DFT results

| Crystal | Space group | System | Functional | Remark | Result |
|---|---|---|---|---|---|
| 2×1 reconstruction of the clean Si(001) surface | - | reaction SiHCl3(g) → SiCl3* + H* (dissociative adsorption) at neighbouring atoms of two dimers in one row (bare Ge and bare Ge), 2.36 nm² cell | r2SCAN+rVV10 | a state with two lone dangling bonds may have a lower, spin-polarized form | Si-Ge bond length of the newly formed bond in the product 2.36 angstrom; H-Ge bond length of the newly formed bond in the product 1.53 angstrom |
| gas-phase reaction Pt(iPr-amd)2 → Pt(iPr-amd) + iPr-amd | - | iPr-amd: N,N'-diisopropylacetamidinato | ωB97M-V//PBE0-D3(BJ) | not checked against measurements | bond dissociation enthalpy (BDE) at 298 K 439.8 kJ mol⁻¹; Gibbs free energy of reaction at 298 K and 1 bar 366 kJ mol⁻¹; Gibbs free energy of reaction at 500 K and 1 bar 315 kJ mol⁻¹; Gibbs free energy of reaction at 700 K and 1 bar 266 kJ mol⁻¹ |
| clean W(110) surface | - | reaction [C2H3O2]* + Hf(OtBu)4 → OtBu* + [C2H3O2]Hf(OtBu)3* (Hf(OtBu)4 = tetrakis(tert-butoxo)hafnium) at a full inhibitor layer of acetic acid (bound by AcOH → C2H3O2* + ½ H2; 7.4 per nm²), 1.48 nm² cell | r2SCAN+rVV10 | not checked against measurements; a surface atom is drawn up, over an unknown barrier; from a constrained structure, not a true saddle | transition-state energy referenced to the reactants at infinite separation 7.71 eV; activation barrier from the adsorbed state 8.46 eV |
| Si vacancy near the pseudomorphic Si0.5Ge0.5/Si(001) interface | - | 3.4 Å into the Si from interface 1, at a site bonded to 4 Si | DFT-HSE06 | one site in one model; one charge is only metastable; this method missed its lab check | defect transition level (+2/+1) above EV of Si0.5Ge0.5 -0.41 eV; thermodynamic transition level (+2/+1), energy below the conduction band edge of Si0.5Ge0.5 1.14 eV; +2/+1 trap level above the silicon valence band edge 0.10 eV; (+2/+1) charge transition level below the CBM of Si 1.02 eV; defect transition level (+1/0) above EV of Si0.5Ge0.5 -0.31 eV; thermodynamic transition level (+1/0), energy below the conduction band edge of Si0.5Ge0.5 1.05 eV |
| aminosilane (CH3)3Si-N(CH3)2 on an otherwise adsorbate-free Ti(0001) facet | - | coverage 0.84 per nm², intact | vdW-DF2 | at best metastable, as a reacted form is lower in r2SCAN+rVV10 | shortest interfacial N-Ti bond, adsorbate N to substrate Ti 2.45 angstrom |
| amorphous multicomponent oxide with In, Ga and Zn cations in a mole ratio of 2:2:1 | - | H atom (neighbours In at 1.92 Å (which has 6 O), In at 1.98 Å (5 O); nearest O at 2.46 and 2.51 Å) at interstitial H (charge -1; as H on metal; nearest metals In at 1.9 Å, In at 2.0 Å, Ga at 2.8 Å, Ga at 3.0 Å and In at 3.3 Å) | DFT-r2SCAN | such values missed their lab check, which had only other elements; a learned potential made the glass; usually not the lowest form at this charge | ²H quadrupole coupling constant C_Q -0.032 MHz; EFG asymmetry parameter η 0.83 |
| t-phase Hf0.5Zr0.5O2 (P42/nmc) with 6.25% Sb (cation-site basis) and 1.56% compensating O vacancies (O-site basis) | - | stress-free, one quasi-random Hf15Zr15Sb2O63 cell | r2SCAN+rVV10 | not checked against measurements; the tetragonal cell is distorted, and is tetragonal only on average | smallest of the three pseudocubic lattice parameters 5.085 angstrom; intermediate axis length of the pseudocubic unit cell 5.095 angstrom; longest edge of the pseudocubic cell 5.211 angstrom |
| Si(100)-(2×1) with two Cl atoms per dimer, one at each end | - | surface Cl atom (bonded to Ga of the adsorbate; 3.0 Å above the adsorbate-free surface's top heavy atom) beside reacted GaEt3 (split into C4H10ClGa (with Cl from the slab, with no bond to the surface) and C2H5 (on Si)), coverage 0.85 per nm² | PBEsol ΔSCF on r2SCAN+rVV10 geometries | its lab check passed, but had no case like this; other products may be lower | Cl 2p3/2 XPS peak position on a binding-energy scale zeroed at the adsorbate-free surface's vacuum level and calibrated with one measured line 203.53 eV |
| aqueous Si-N bond rupture in the Si(OSiH3)2(NH2)-NHSiH3 cluster model of Si oxynitride with HF2⁻ as the etching species | - | 3 further explicit waters, etchant at 1 mol/L, associative path | r2SCAN-D4/SMD//B3LYP-D4 | this method missed its lab check; probably overstates the barrier, as another protonated group would leave first; ωB97M-V's Si-N barriers are far below those from measured etch rates | Δ‡G at 25 °C (greatest increase from the reactants or any preceding local minimum) 40.6 kJ mol⁻¹; log10 of the Eyring rate constant per bond (s⁻¹) at 25 °C and 1 M etchant 5.7 |
| unimolecular gas-phase decomposition of ZrCl2(OH) to ZrCl2 + OH | - | - | CCSD(T)//ωB97X-D3(BJ) | not checked against measurements | bond dissociation energy D_0 5.77 eV |
| trigonal Ni-Al compound Ni2Al3 | P-3m1 | 0.2 at.% excess Ni | PBEsol + transition-state theory with r2SCAN vibrations | the same calculation in r2SCAN missed its lab check on diffusion in compounds; leaves out a mechanism that could be faster; a lower path may exist | Ea of Al net-transport diffusivity (not tracer) at 300 °C, ∥ c 3.54 eV; log₁₀ of the c-axis Al diffusivity for net mass transport (not the tracer diffusivity) in cm²/s at 100 °C -49.7; log₁₀ of the c-axis Al diffusivity for net mass transport (not the tracer diffusivity) in cm²/s at 300 °C -33.0; log₁₀ of the c-axis Al diffusivity for net mass transport (not the tracer diffusivity) in cm²/s at 400 °C -28.4 |
| interstitial N in an amorphous HfO2 stack with W(110) electrodes on both sides and 6.2 extra O per nm² | - | 1.3 Å from the electrode's outer plane at interface 1, 8.8×10¹³ per cm² | DFT-HSE06 | one site in one model; includes a wider rearrangement of the stack; only its sign was checked against measurements | ΔSBH for electrons (positive = increase in effective work function) 0.13 eV |